DFT results

With DFT-PBEsol, we obtain for lithium zinc nitride (#14) an average nearest-neighbor distance at the 3-coordinate Zn site of 1.977 Å.